First-principles data

[r²SCAN+rVV10] LaY2ScAs4 in P2/m, monoclinic: per-atom electron population of the occupied La(5d) states = 2.1, per-atom electron population of the occupied La(4f) states = 0.2, mean energy of the filled lanthanum 4f states measured from the Fermi level = -1.54 eV, per-atom electron population of the occupied Y(4d) states = 1.9, per-atom electron population of the occupied Sc(3d) states = 1.6, mean energy of the filled scandium 3d states measured from the Fermi level = -2.03 eV
[r²SCAN] BaAcBiO4 in Imma, orthorhombic: per-atom electron population of the occupied Ac(6d) states = 1.1, centroid of the occupied Ac 6d PDOS (E_VBM = 0) = -2.67 eV, per-atom electron population of the occupied Ac(5f) states = 0.5, centroid of the occupied Ac 5f PDOS (E_VBM = 0) = -2.22 eV, per-atom electron population of the occupied O(2p) states = 5.0, centroid of the occupied O 2p PDOS (E_VBM = 0) = -2.08 eV
[r²SCAN] Ba3Np2N6 in I4/mmm, tetragonal: per-atom electron population of the occupied N(2p) states = 3.9, mean energy of the filled nitrogen 2p states measured from the Fermi level = -1.89 eV
[r²SCAN] NaSb2F7·H2O in P21/c: per-atom electron population of the occupied H(1s) states = 0.3, centroid of the occupied H 1s PDOS (E_VBM = 0) = -6.79 eV, per-atom electron population of the occupied F(2p) states = 5.6, centroid of the occupied F 2p PDOS (E_VBM = 0) = -3.28 eV
[r²SCAN] Fe2WGa in Fm-3m, cubic: per-atom electron population of the occupied Fe(3d) states = 6.8, mean energy of the filled iron 3d states measured from the Fermi level = -2.60 eV, per-atom electron population of the occupied W(5d) states = 5.0, mean energy of the filled tungsten 5d states measured from the Fermi level = -3.37 eV, per-atom electron population of the occupied Ga(4s) states = 1.1, mean energy of the filled gallium 4s states measured from the Fermi level = -8.35 eV
[r²SCAN] Nb9Co4Ge in I4/mcm: per-atom electron population of the occupied Nb(4d) states = 4.3, mean energy of the filled niobium 4d states measured from the Fermi level = -2.14 eV, per-atom electron population of the occupied Co(3d) states = 7.7, mean energy of the filled cobalt 3d states measured from the Fermi level = -2.18 eV, per-atom electron population of the occupied Ge(4s) states = 1.2, mean energy of the filled germanium 4s states measured from the Fermi level = -9.50 eV
[r²SCAN] LaCoCuAl5 in Imm2, orthorhombic: per-atom electron population of the occupied La(5d) states = 2.2, mean energy of the filled lanthanum 5d states measured from the Fermi level = -2.40 eV, per-atom electron population of the occupied La(4f) states = 0.2, mean energy of the filled lanthanum 4f states measured from the Fermi level = -1.48 eV, per-atom electron population of the occupied Co(3d) states = 8.1, mean energy of the filled cobalt 3d states measured from the Fermi level = -1.66 eV
[r²SCAN] LaRhP in I41md, tetragonal: per-atom electron population of the occupied La(5d) states = 2.0, per-atom electron population of the occupied La(4f) states = 0.2, mean energy of the filled lanthanum 4f states measured from the Fermi level = -1.81 eV, per-atom electron population of the occupied Rh(4d) states = 8.4, mean energy of the filled rhodium 4d states measured from the Fermi level = -2.50 eV, per-atom electron population of the occupied P(3p) states = 3.7
[r²SCAN] vacancy-ordered double perovskite K2PdCl6 in Fm-3m: per-atom electron population of the occupied K(3p) states = 6.0, centroid of the occupied K 3p PDOS (E_VBM = 0) = -11.47 eV, per-atom electron population of the occupied Pd(4d) states = 8.2, centroid of the occupied Pd 4d PDOS (E_VBM = 0) = -3.43 eV, per-atom electron population of the occupied Cl(3p) states = 5.4, centroid of the occupied Cl 3p PDOS (E_VBM = 0) = -1.46 eV
[r²SCAN+rVV10] C5H10N2O7P2 in P-1: per-atom electron population of the occupied O(2p) states = 5.0, centroid of the occupied O 2p PDOS (E_VBM = 0) = -3.29 eV, per-atom electron population of the occupied N(2p) states = 3.4, centroid of the occupied N 2p PDOS (E_VBM = 0) = -6.07 eV
[r²SCAN] HoNiAl2 in Cmcm, orthorhombic: per-atom electron population of the occupied Ho(5d) states = 2.2, mean energy of the filled holmium 5d states measured from the Fermi level = -2.26 eV, per-atom electron population of the occupied Ni(3d) states = 8.9, mean energy of the filled nickel 3d states measured from the Fermi level = -2.19 eV, per-atom electron population of the occupied Al(3p) states = 2.3, mean energy of the filled aluminum 3p states measured from the Fermi level = -2.88 eV
[r²SCAN] Hf3Cu4Ga2 in C2/m, monoclinic: per-atom electron population of the occupied Hf(5d) states = 3.1, mean energy of the filled hafnium 5d states measured from the Fermi level = -2.40 eV, per-atom electron population of the occupied Cu(3d) states = 9.6, mean energy of the filled copper 3d states measured from the Fermi level = -3.43 eV, per-atom electron population of the occupied Ga(4s) states = 1.2, mean energy of the filled gallium 4s states measured from the Fermi level = -7.07 eV